Computed values

With DFT (PBEsol), we obtain for Ta4Nb2C3 in P3m1 an electronic density of states near the Fermi level (within about 0.2 eV) of 0.256 states/eV per atom, a shear modulus (VRH average) of 137.1 GPa, a modulus of elasticity (Hill average) of 349.7 GPa, an elastic constant C11 of 475.3 GPa, an elastic constant C12 of 161.7 GPa and an elastic constant C13 of 141.5 GPa. With BLYP, we obtain for AgNiY2 in Amm2, No. 38 an electronic density of states near the Fermi level (within about 0.2 eV) of 0.717 states/eV per atom and an avg. Fermi velocity vF of 4.002 10⁵ m/s. With DFT (PBEsol), we obtain for BiCuOTe in P4/nmm, No. 129 (-1.5% [100] uniaxial strain) an electronic density of states near the Fermi level (within about 0.2 eV) of 0.100 states/eV per atom, a total energy per atom referenced to zero strain of 1.327 meV/atom and a σ (uniaxial, tension positive) of -1.471 GPa. Calculations on Nb2WC3 in Amm2, No. 38 with HSE12s yield an electronic density of states near the Fermi level (within about 0.2 eV) of 0.438 states/eV per atom.